| crystal | space group | method | remark | result | measured |
|---|---|---|---|---|---|
| orthorhombic ordered Cs0.75Na0.25S | Immm | DFT-HSE06 | - | formation energy from the elements -0.96 eV atom⁻¹ | - |
| anti-CdI2-type tantalum hemicarbide | - | RPA@r2SCAN | - | formation energy from the elements -0.70 eV atom⁻¹ | formation enthalpy -210 kJ/mol (298.15 K) |
| tetragonal KMgAsO4 | I-4 | DFT-PBEsol | - | me* 0.52 m_e | - |
| triclinic CH3N3O2Se | P-1 | HISS | doubtful | me* 3.46 m_e | - |